* BaSr2Zn in P4mm, neutral Ba on the Sr site (12-fold site), simulation box of 32 atoms: r²SCAN density of states within about 0.4 eV of the Fermi energy 1.013 states/eV per atom
* Mo2AlN in P6_3/mmc, substitutional P impurity at the N site, 12.5% P substitution: r²SCAN density of states within about 0.4 eV of the Fermi energy 0.655 states/eV per atom